Within RPBE//r2SCAN+rVV10, the etch step *Zr + *OH + HF(g) + HF(g) → *Zr-F + HF(g) + H2O(g) (HF turning OH into H2O, with a second HF as the proton's relay) on monoclinic-phase ZrO$_{2}$($\bar{1}$11) after hydroxylation, with 2.3 nm⁻² terminal OH, 2.3 nm⁻² bridging OH and 2.3 nm⁻² H$_{2}$O (simulation cell of 1.33 nm²) (remark: not checked against measurements; the product is barely a minimum) is found to have a ΔE$_{rxn}$ from isolated reactants to adsorbed products (before desorption) of -0.80 eV and an E(both gaseous products desorbed) − E(both adsorbed) of 0.23 eV.